First-principles data

At the r2SCAN on r2SCAN+rVV10 geometries level, a surface N atom (bonded to 3 H and Si; donating an H bond to Cl, donating an H bond to N; level with the adsorbate-free surface's top heavy atom) beside intact adsorbed TaCl5 on NH₂- and NH-covered beta-phase Si₃N₄(0001) (6.0 and 6.0 per nm², respectively) (0.67 nm⁻² coverage) (remark: a bond of the surface opens) shows a ground-state Bader charge of N of -1.53 e and a Bader atomic charge q(N) in the core-hole final state, hole charge counted of -1.46 e.
At the r2SCAN on r2SCAN+rVV10 geometries level, an N atom (in C10H31N5Ta; bonded to 2 C and Ta; one of 4 alike) of reacted Ta(NMe2)5 (turned into C10H31N5Ta (with H from the slab, on O)) on hydroxylated α-cristobalite SiO₂(101) (single silanols, 4.9 OH/nm²) (0.61 nm⁻² coverage) (remark: other products may be lower) shows a ground-state Bader charge of N of -1.26 e, a Bader atomic charge q(N) in the core-hole final state, hole charge counted of -1.19 e, a number of electrons gained by the adsorbate on core-hole formation from Bader analysis, which overestimates the charge transfer of 0.13 and an initial-state ΔBE(N 1s) range across like atoms (max − min) of 0.28 eV.